Calculated properties

Compound, Space group, System, Method, Remark, Result, experiment
Hf₄AuC₂S, "P6̄m2, no. 187", "point defect B_C, 1/8 substitution", r2SCAN, -, "unit-cell parameter a 3.348 Å; unit cell dimension c 12.98 Å; ⟨d_NN⟩ (dopant site, 6-fold coordination) 2.324 Å; relative change in mean atomic volume 0.715 %", -
Pd₄NiAl₅(110) slab, "P4/mmm, no. 123", 8.5 Å thick, PBEsol, -, work function Φ 4.84 eV, -
AuSn₂Bi, "R3̄m, no. 166", -, rMS-RPBEl, -, DOS within ~0.2 eV of E_F 0.509 states/eV per atom; average electron speed at the Fermi level 9.359 10⁵ m/s, -
Ti₄Nb₄Rh, "I4/mmm, no. 139", -, r2SCAN+D3(BJ), -, average volume per atom 16.5 Å³/atom, -
CdS(112̄0) slab, "R3m, no. 160", 6.2 Å thick, LDA, doubtful: it includes the strain energy of another functional's geometry, γ_surf 0.54 J m⁻², -
MgScAu2, P63/mmc, "(10-10) surface, 11.8 Å film", vdW-DF2, -, work function Φ 3.79 eV, -
Sc5Ir4Ga, P4/mmm, "(110) surface, 9.1 Å film", r2SCAN+SOC, doubtful: it includes the strain energy of another functional's geometry, γ_surf 1.73 J m⁻², -
CaPtAs, Pmc21, "(110) surface, 3.9 Å film", HISS, -, calculated electronic band gap 0.97 eV, "bulk CaPtAs (I41md): band gap 0 eV (a metal, no gap)"
W₄Mo₅(110) slab, "I4/mmm, no. 139", 6.7 Å thick, HSE06, -, calculated electronic band gap 0.00 eV, -
TiCo2Se3, P21/m, "sheet, 1 layer", HSE06, -, ionization energy 5.09 eV, -
chalcopyrite ZnSiP₂, -, "point defect Rh_Si, dopant: Rh, 12.5%", r2SCAN, -, total spin moment per cell 0.998 μ_B; largest local spin magnetic moment μ_spin 0.352 μ_B, -
Hg₄ZnS₅, "I4̄m2, no. 119", -, SevenNet-0+D3(BJ) (machine-learned potential), without LO-TO splitting, highest optical phonon frequency at Γ 278 1/cm, -